Simulation summary

Within PBEsol, Na4SeS5 [#8] is found to have a volume of 20.9 Å³/atom.
LuOF [#166] was studied in LDA, where its volume equals 11.8 Å³/atom.